DFT results

When a (11$\bar{2}$0)-oriented Cd$_{3}$STe$_{2}$ surface (P3m1, trigonal) (6.6 Å thick layer) is calculated with WC, the ionization energy is 5.4 eV.

We ran BEEF-vdW on a (100)-oriented Al$_{5}$P$_{2}$As$_{3}$ surface (C2, monoclinic) (4.4 Å thick layer) and found that its ionization energy is 5.0 eV.

When a (11$\bar{2}$0)-oriented MgZn$_{4}$S$_{3}$Te$_{2}$ surface (R3m, rhombohedral) (8.0 Å thick layer) is calculated with hybrid DFT (HSE06), the ionization energy is 6.1 eV.

We ran MS0 on a (110)-oriented film of cadmium(II) oxide (slab thickness of about 11 Å) and found that its ionization energy is 4.8 eV.

We ran hybrid DFT (HSE06) on a (010)-oriented HgZnSe$_{2}$ surface (Cm, monoclinic) (8.3 Å thick layer) and found that its ionization energy is 6.1 eV.

We ran r2SCAN+D3(BJ)-ATM on the (010) surface of InGaSe3 (Cc) (11.9 Å film) and found that its ionization energy is 6.0 eV.

When a (100)-oriented LuCuO$_{3}$ surface (Pnma, orthorhombic) (6.1 Å thick layer) is calculated with DFT (PBEsol), the ionization energy is 6.1 eV.

When a free-standing 2D crystal of MgPbBr$_{4}$ (P2/m, monoclinic) (thickness of 2 layers) is calculated with HISS, the ionization energy is 7.5 eV.